With transition-state theory on r2SCAN+rVV10, we obtain for the reaction Hf(NEtMe)4 → C12H31HfN4* + H* (by C-H scission; Hf(NEtMe)4 = tetrakis(ethylmethylamido)hafnium) at a full inhibitor layer of acetylacetone (enol) (bound by Hacac → C5H7O2* + ½ H2; 2.5 per nm²), less one molecule per cell, on pristine Ru(0001) (1.57 nm² cell, gas at 10 Pa) (remark: not checked against measurements; a product has no bond to the surface, and might desorb; assumes that the H is carried off; with estimated vibrations) a log₁₀ of the net reaction rate per surface site (s⁻¹) at 150 °C, side reactions ignored of 1.5, a log₁₀ of the net reaction rate per surface site (s⁻¹) at 250 °C, side reactions ignored of -0.1 and a log₁₀ of the net reaction rate per surface site (s⁻¹) at 350 °C, side reactions ignored of -1.2. With RPBE on r2SCAN+rVV10 geometries, we obtain for single Ga atom on freestanding pristine monolayer 1T-HfSe2 (remark: the same calculation in r2SCAN+rVV10 missed its lab check) a binding energy at the global-minimum site with respect to the free atom, positive if bound of 1.78 eV.